Simulation summary

With HSE06, we obtain for an O vacancy near the interface of orthorhombic HfO2(100) on amorphous Al2O3 (d = 4.2 Å from interface 1 into a-Al2O3, local coordination 3 × Al) (remark: one site in one model; a metastable level; this method missed its lab check; includes rebonding) a vertical level above valence band of orthorhombic HfO2 (charge +1 to 0) of 5.23 eV, a relaxation energy after the vertical transition (charge +1 to 0) of 1.63 eV, a vertical level above valence band of orthorhombic HfO2 (charge 0 to +1) of 1.42 eV, a relaxation energy after the vertical transition (charge 0 to +1) of 2.18 eV and a mass-weighted displacement ΔQ between the charge states (+1/0) of 6.9 amu^½ Å.